First-principles data

SnSi<sub>3</sub>Ge<sub>4</sub> (P-43m, #215) by PBE → ΔE<sub>f</sub> 0.07 eV per atom
BaSr3H6N2Se12 (P-6) by PBE+D3(BJ) (remark: doubtful: it includes the strain energy of another functional's geometry) → ΔE<sub>f</sub> -0.46 eV per atom